Calculated properties

We ran DFT-r2SCAN on RbFeO$_{3}$ (R$\bar{3}$m, no. 166) and found that its density of states within about 0.4 eV of the Fermi level is 0.364 states/eV per atom and its highest zone-centre vibration of the computed cell is 705.4 cm⁻¹.

When RbKCaH4 (I4mm) is calculated with DFT-r2SCAN, the lattice constant a is 4.441 Å, the lattice constant c is 14.48 Å, the density is 1.962 g/cm³, the mean distance to the nearest neighbour is 2.409 Å, the shortest distance from Rb to its first shell of neighbours is 2.798 Å and the longest distance from Rb to its first shell of neighbours is 3.144 Å.

When Ta$_{2}$Nb$_{2}$C$_{3}$ (R3m, no. 160) is calculated with DFT-HSE06, the calculated band gap is 0.0 eV.

We ran PET-OMat-S (machine-learned potential) on MnIn (P6/mmm, no. 191) and found that its volume is 20 Å³ per atom.

When BeHgCd$_{2}$S$_{4}$ (R3m, no. 160) is calculated with DFT-HSE06, the calculated band gap is 1.7 eV.

When akimotoite (MgSiO3) (R-3) is calculated with rev-vdW-DF2, the formation energy is -2.9 eV per atom. Experimentally, it has a formation enthalpy of -1509 kJ/mol (akimotoite, 298 K).

We ran DFT-PBEsol on BaNi$_{3}$ (R$\bar{3}$m, no. 166) (+1% uniaxial strain along [0001]) and found that its lowest optical phonon at the zone centre (negative if imaginary) is 47.39 cm⁻¹.

When BeZnSi$_{2}$Sb$_{3}$P (P1, no. 1) is calculated with LC-ωPBE, the energy of mixing from BeZnSi2P4 and BeZnSi2Sb4 in the I-4 structure is 37.20 meV/atom.

We ran HSE12s+SOC on CuAl$_{3}$ (C2/m, no. 12) and found that its density of states within about 0.2 eV of the Fermi level is 0.298 states/eV per atom and its mean Fermi velocity is 12.63 10⁵ m/s.

We ran DFT-PBEsol on ScSbO$_{4}$ (C2/m, no. 12) and found that its static dielectric constant is 11.

When MoAl$_{2}$ (Cmcm, no. 63) is calculated with HSEsol, the density of states within about 0.2 eV of the Fermi level is 0.180 states/eV per atom.

When LaCuAl$_{5}$ (P4/mmm, no. 123) is calculated with DFT-r2SCAN, the resistivity from phonons at 300 K (in the basal plane) is 17.96 μΩ cm, the resistivity from phonons at 300 K (along c) is 31.39 μΩ cm, the electron-phonon coupling constant λ is 0.471 and the electrons' mean free path at 300 K is 7.962 nm.

When Be$_{2}$HgSSe$_{2}$ (Cmc2$_{1}$, no. 36) is calculated with evGW@r2SCAN, the calculated smallest direct gap is 3.435 eV.

We ran PET-MAD-S 1.6 (machine-learned potential) on RaGa$_{2}$H$_{6}$ (R3m, no. 160) and found that its lowest optical phonon at the zone centre (negative if imaginary) is 54.91 cm⁻¹.

We ran DFT-PBEsol on Zn$_{4}$Hg$_{2}$Se$_{2}$TeS$_{3}$ (C2, no. 5) and found that its shear modulus (Hill average) is 23.30 GPa, its Young's modulus (Hill average) is 62.14 GPa, its Poisson's ratio (Hill average) is 0.334, its longitudinal speed of sound in a polycrystal is 3.899 km/s and its transverse speed of sound in a polycrystal is 1.948 km/s.

When Zr2AgZn6 (P6/mmm) is calculated with PET-OMAD-S (machine-learned potential), the lowest optical phonon at the zone centre (negative if imaginary) is 76.55 cm⁻¹.